Q: What does DFT-PBEsol give for Ru2Cu (P63/mmc)?
A: The volume is 13.0 Å³ per atom.

Task: estimate the DFT-r2SCAN result for Ag2 Ge1 Mg1 S4 (P-42m, No. 111).
Answer: volume 22.3 Å³ per atom